Calculated properties

compound  functional  remark  result
amorphous Si40Al31Hf29 oxide  r2SCAN+rVV10  a learned potential made the glass; this method failed its lab check; its conductivities tend to be low  Allen-Feldman thermal conductivity at 100 K 0.339 W m-1 K-1; Allen-Feldman thermal conductivity at 150 K 0.484 W m-1 K-1; Allen-Feldman thermal conductivity at 200 K 0.591 W m-1 K-1; Allen-Feldman thermal conductivity at 250 K 0.671 W m-1 K-1; Allen-Feldman thermal conductivity at 400 K 0.813 W m-1 K-1; Allen-Feldman thermal conductivity at 500 K 0.862 W m-1 K-1
melt-quenched amorphous (HfO2)0.4(ZrO2)0.4(BaO)0.2  r2SCAN+rVV10  a learned potential made the glass; this method failed its lab check; its conductivities tend to be low  Allen-Feldman thermal conductivity at 100 K 0.362 W m-1 K-1; Allen-Feldman thermal conductivity at 150 K 0.494 W m-1 K-1; Allen-Feldman thermal conductivity at 200 K 0.592 W m-1 K-1; Allen-Feldman thermal conductivity at 250 K 0.662 W m-1 K-1; Allen-Feldman thermal conductivity at 400 K 0.771 W m-1 K-1; Allen-Feldman thermal conductivity at 500 K 0.804 W m-1 K-1
melt-quenched amorphous Si0.7Sr0.3O0.42N0.85  r2SCAN+rVV10  a learned potential made the glass; this method failed its lab check; its conductivities tend to be low  Allen-Feldman thermal conductivity at 600 K 0.911 W m-1 K-1
melt-quenched amorphous (HfO2)0.476(Al2O3)0.22(TiO2)0.305  r2SCAN+rVV10  a learned potential made the glass; this method failed its lab check; its conductivities tend to be low  Allen-Feldman thermal conductivity at 600 K 1.20 W m-1 K-1
amorphous Sb33Ge14Te53  r2SCAN+rVV10  a learned potential made the glass; this method failed its lab check; its conductivities tend to be low  Allen-Feldman thermal conductivity at 100 K 0.151 W m-1 K-1; Allen-Feldman thermal conductivity at 150 K 0.158 W m-1 K-1; Allen-Feldman thermal conductivity at 200 K 0.160 W m-1 K-1; Allen-Feldman thermal conductivity at 250 K 0.161 W m-1 K-1; Allen-Feldman thermal conductivity at 400 K 0.163 W m-1 K-1; Allen-Feldman thermal conductivity at 500 K 0.163 W m-1 K-1
melt-quenched amorphous (Al2O3)0.342(TiO2)0.658  r2SCAN+rVV10  a learned potential made the glass; this method failed its lab check; its conductivities tend to be low  Allen-Feldman thermal conductivity at 100 K 0.539 W m-1 K-1; Allen-Feldman thermal conductivity at 150 K 0.833 W m-1 K-1; Allen-Feldman thermal conductivity at 200 K 1.06 W m-1 K-1; Allen-Feldman thermal conductivity at 250 K 1.22 W m-1 K-1; Allen-Feldman thermal conductivity at 400 K 1.49 W m-1 K-1; Allen-Feldman thermal conductivity at 500 K 1.57 W m-1 K-1
melt-quenched amorphous Ge14As8Sb14Te64 (at.%)  r2SCAN+rVV10  a learned potential made the glass; this method failed its lab check; its conductivities tend to be low  Allen-Feldman thermal conductivity at 600 K 0.146 W m-1 K-1
melt-quenched amorphous (In2O3)0.532(Ga2O3)0.27(GeO2)0.198  r2SCAN+rVV10  a learned potential made the glass; this method failed its lab check; its conductivities tend to be low  Allen-Feldman thermal conductivity at 600 K 0.868 W m-1 K-1
melt-quenched amorphous Al0.74Si0.26O1.38N0.17  r2SCAN+rVV10  a learned potential made the glass; this method failed its lab check; its conductivities tend to be low  Allen-Feldman thermal conductivity at 100 K 0.519 W m-1 K-1; Allen-Feldman thermal conductivity at 150 K 0.817 W m-1 K-1; Allen-Feldman thermal conductivity at 200 K 1.04 W m-1 K-1; Allen-Feldman thermal conductivity at 250 K 1.21 W m-1 K-1; Allen-Feldman thermal conductivity at 400 K 1.49 W m-1 K-1; Allen-Feldman thermal conductivity at 500 K 1.59 W m-1 K-1
melt-quenched amorphous (Al2O3)0.391(HfO2)0.377(SiO2)0.174(Y2O3)0.058  r2SCAN+rVV10  a learned potential made the glass; this method failed its lab check; its conductivities tend to be low  Allen-Feldman thermal conductivity at 600 K 1.16 W m-1 K-1
amorphous Hf55Ba39La6 oxide  r2SCAN+rVV10  a learned potential made the glass; this method failed its lab check; its conductivities tend to be low  Allen-Feldman thermal conductivity at 600 K 0.668 W m-1 K-1
melt-quenched amorphous (Bi2O3)0.299(WO3)0.519(TeO2)0.182  r2SCAN+rVV10  a learned potential made the glass; this method failed its lab check; its conductivities tend to be low  Allen-Feldman thermal conductivity at 600 K 0.486 W m-1 K-1
amorphous Si92Al8 oxide  r2SCAN+rVV10  a learned potential made the glass; the cells have voids; this method failed its lab check; its conductivities tend to be low  Allen-Feldman thermal conductivity at 100 K 0.470 W m-1 K-1; Allen-Feldman thermal conductivity at 150 K 0.656 W m-1 K-1; Allen-Feldman thermal conductivity at 200 K 0.786 W m-1 K-1; Allen-Feldman thermal conductivity at 250 K 0.880 W m-1 K-1; Allen-Feldman thermal conductivity at 400 K 1.05 W m-1 K-1; Allen-Feldman thermal conductivity at 500 K 1.11 W m-1 K-1
melt-quenched amorphous SiO2–MgO (95 mol% SiO2, 5 mol% MgO)  r2SCAN+rVV10  a learned potential made the glass; this method failed its lab check; its conductivities tend to be low  Allen-Feldman thermal conductivity at 600 K 1.16 W m-1 K-1
melt-quenched amorphous (Nb2O5)0.73(Bi2O3)0.27  r2SCAN+rVV10  a learned potential made the glass; this method failed its lab check; its conductivities tend to be low  Allen-Feldman thermal conductivity at 600 K 0.776 W m-1 K-1
melt-quenched amorphous In2O3–WO3–SiO2 (65.3 mol% In2O3, 21.5 mol% WO3, 13.2 mol% SiO2)  r2SCAN+rVV10  a learned potential made the glass; this method failed its lab check; its conductivities tend to be low  Allen-Feldman thermal conductivity at 600 K 0.750 W m-1 K-1
melt-quenched amorphous Ge25Se46S29 (at.%)  r2SCAN+rVV10  a learned potential made the glass; this method failed its lab check; its conductivities tend to be low  Allen-Feldman thermal conductivity at 100 K 0.122 W m-1 K-1; Allen-Feldman thermal conductivity at 150 K 0.131 W m-1 K-1; Allen-Feldman thermal conductivity at 200 K 0.136 W m-1 K-1; Allen-Feldman thermal conductivity at 250 K 0.138 W m-1 K-1; Allen-Feldman thermal conductivity at 400 K 0.141 W m-1 K-1; Allen-Feldman thermal conductivity at 500 K 0.141 W m-1 K-1
melt-quenched amorphous Ge37Te56Se7 (at.%)  r2SCAN+rVV10  a learned potential made the glass; this method failed its lab check; its conductivities tend to be low  Allen-Feldman thermal conductivity at 600 K 0.139 W m-1 K-1
melt-quenched amorphous Ge29As22Se27S22 (at.%)  r2SCAN+rVV10  a learned potential made the glass; this method failed its lab check; its conductivities tend to be low  Allen-Feldman thermal conductivity at 100 K 0.149 W m-1 K-1; Allen-Feldman thermal conductivity at 150 K 0.161 W m-1 K-1; Allen-Feldman thermal conductivity at 200 K 0.166 W m-1 K-1; Allen-Feldman thermal conductivity at 250 K 0.169 W m-1 K-1; Allen-Feldman thermal conductivity at 400 K 0.172 W m-1 K-1; Allen-Feldman thermal conductivity at 500 K 0.173 W m-1 K-1
melt-quenched amorphous SnO2–In2O3–ZnO (64.2 mol% SnO2, 21.2 mol% In2O3, 14.5 mol% ZnO)  r2SCAN+rVV10  a learned potential made the glass; this method failed its lab check; its conductivities tend to be low  Allen-Feldman thermal conductivity at 600 K 0.929 W m-1 K-1
melt-quenched amorphous Sb24S76 (at.%)  r2SCAN+rVV10  a learned potential made the glass; this method failed its lab check; its conductivities tend to be low  Allen-Feldman thermal conductivity at 600 K 0.179 W m-1 K-1
melt-quenched amorphous Ge18S82 (at.%)  r2SCAN+rVV10  a learned potential made the glass; this method failed its lab check; its conductivities tend to be low  Allen-Feldman thermal conductivity at 100 K 0.137 W m-1 K-1; Allen-Feldman thermal conductivity at 150 K 0.151 W m-1 K-1; Allen-Feldman thermal conductivity at 200 K 0.158 W m-1 K-1; Allen-Feldman thermal conductivity at 250 K 0.162 W m-1 K-1; Allen-Feldman thermal conductivity at 400 K 0.167 W m-1 K-1; Allen-Feldman thermal conductivity at 500 K 0.168 W m-1 K-1
melt-quenched amorphous Ge50Te30Se20  r2SCAN+rVV10  a learned potential made the glass; this method failed its lab check; its conductivities tend to be low  Allen-Feldman thermal conductivity at 600 K 0.189 W m-1 K-1
melt-quenched amorphous (SiO2)0.701(Li2O)0.195(Al2O3)0.104  r2SCAN+rVV10  a learned potential made the glass; this method failed its lab check; its conductivities tend to be low  Allen-Feldman thermal conductivity at 600 K 1.23 W m-1 K-1
melt-quenched amorphous Si45As6Se49 (at.%)  r2SCAN+rVV10  a learned potential made the glass; this method failed its lab check; its conductivities tend to be low  Allen-Feldman thermal conductivity at 100 K 0.159 W m-1 K-1; Allen-Feldman thermal conductivity at 150 K 0.180 W m-1 K-1; Allen-Feldman thermal conductivity at 200 K 0.192 W m-1 K-1; Allen-Feldman thermal conductivity at 250 K 0.199 W m-1 K-1; Allen-Feldman thermal conductivity at 400 K 0.209 W m-1 K-1; Allen-Feldman thermal conductivity at 500 K 0.212 W m-1 K-1
melt-quenched amorphous (In2O3)0.227(MgO)0.331(SnO2)0.233(WO3)0.209  r2SCAN+rVV10  a learned potential made the glass; this method failed its lab check; its conductivities tend to be low  Allen-Feldman thermal conductivity at 100 K 0.387 W m-1 K-1; Allen-Feldman thermal conductivity at 150 K 0.523 W m-1 K-1; Allen-Feldman thermal conductivity at 200 K 0.618 W m-1 K-1; Allen-Feldman thermal conductivity at 250 K 0.684 W m-1 K-1; Allen-Feldman thermal conductivity at 400 K 0.788 W m-1 K-1; Allen-Feldman thermal conductivity at 500 K 0.819 W m-1 K-1
melt-quenched amorphous In2O3–SnO2–Ga2O3 (28.3 mol% In2O3, 55.1 mol% SnO2, 16.7 mol% Ga2O3)  r2SCAN+rVV10  a learned potential made the glass; this method failed its lab check; its conductivities tend to be low  Allen-Feldman thermal conductivity at 100 K 0.444 W m-1 K-1; Allen-Feldman thermal conductivity at 150 K 0.588 W m-1 K-1; Allen-Feldman thermal conductivity at 200 K 0.688 W m-1 K-1; Allen-Feldman thermal conductivity at 250 K 0.758 W m-1 K-1; Allen-Feldman thermal conductivity at 400 K 0.866 W m-1 K-1; Allen-Feldman thermal conductivity at 500 K 0.899 W m-1 K-1
melt-quenched amorphous (SiO2)0.594(La2O3)0.143(BaO)0.263  r2SCAN+rVV10  a learned potential made the glass; this method failed its lab check; its conductivities tend to be low  Allen-Feldman thermal conductivity at 100 K 0.316 W m-1 K-1; Allen-Feldman thermal conductivity at 150 K 0.395 W m-1 K-1; Allen-Feldman thermal conductivity at 200 K 0.449 W m-1 K-1; Allen-Feldman thermal conductivity at 250 K 0.487 W m-1 K-1; Allen-Feldman thermal conductivity at 400 K 0.556 W m-1 K-1; Allen-Feldman thermal conductivity at 500 K 0.581 W m-1 K-1
melt-quenched amorphous SnO2–SiO2–ZnO (80 mol% SnO2, 12 mol% SiO2, 8 mol% ZnO)  r2SCAN+rVV10  a learned potential made the glass; this method failed its lab check; its conductivities tend to be low  Allen-Feldman thermal conductivity at 100 K 0.403 W m-1 K-1; Allen-Feldman thermal conductivity at 150 K 0.536 W m-1 K-1; Allen-Feldman thermal conductivity at 200 K 0.629 W m-1 K-1; Allen-Feldman thermal conductivity at 250 K 0.693 W m-1 K-1; Allen-Feldman thermal conductivity at 400 K 0.794 W m-1 K-1; Allen-Feldman thermal conductivity at 500 K 0.825 W m-1 K-1
melt-quenched amorphous (HfO2)0.61(Al2O3)0.13(SrO)0.26  r2SCAN+rVV10  a learned potential made the glass; this method failed its lab check; its conductivities tend to be low  Allen-Feldman thermal conductivity at 100 K 0.354 W m-1 K-1; Allen-Feldman thermal conductivity at 150 K 0.481 W m-1 K-1; Allen-Feldman thermal conductivity at 200 K 0.578 W m-1 K-1; Allen-Feldman thermal conductivity at 250 K 0.649 W m-1 K-1; Allen-Feldman thermal conductivity at 400 K 0.765 W m-1 K-1; Allen-Feldman thermal conductivity at 500 K 0.802 W m-1 K-1
a-Y-Zr-Hf-Ta-O (cation ratio Y:Zr:Hf:Ta = 65:19:10:6)  r2SCAN+rVV10  a learned potential made the glass; this method failed its lab check; its conductivities tend to be low  Allen-Feldman thermal conductivity at 600 K 1.04 W m-1 K-1
amorphous Ta61Sr39 oxide  r2SCAN+rVV10  a learned potential made the glass; this method failed its lab check; its conductivities tend to be low  Allen-Feldman thermal conductivity at 100 K 0.339 W m-1 K-1; Allen-Feldman thermal conductivity at 150 K 0.432 W m-1 K-1; Allen-Feldman thermal conductivity at 200 K 0.498 W m-1 K-1; Allen-Feldman thermal conductivity at 250 K 0.545 W m-1 K-1; Allen-Feldman thermal conductivity at 400 K 0.625 W m-1 K-1; Allen-Feldman thermal conductivity at 500 K 0.650 W m-1 K-1